P63/mmc Ti2AlN(0001) on Cmc21 Rb2S3(010) by r²SCAN+rVV10 with HSE06 band edges (remark: this method failed a lab check: a barrier's change between two metals on one substrate) → φ$_{Bn}$ 0.60 eV, φ$_{Bp}$ 1.80 eV
Ni5Ga3 on β-Ga2O3(100) by r²SCAN with HSE06 band edges (remark: this method failed its lab check) → φ$_{Bn}$ 0.52 eV, φ$_{Bp}$ 3.67 eV
diamond(111)/Ti$_{2}$Ga$_{3}$ interface by r²SCAN with HSE06 band edges (remark: this method failed its lab check) → φ$_{Bn}$ 3.95 eV, φ$_{Bp}$ 1.35 eV
film of Pd(001) on Ga$_{2}$O$_{3}$(010) (β-gallia type) by r²SCAN+rVV10 with HSE06 band edges → φ$_{Bn}$ 1.63 eV [expt.: Pd on Ga2O3 (β): Schottky barrier for electrons 1.28 eV (single crystal, (010) face, 300 K, C-V)]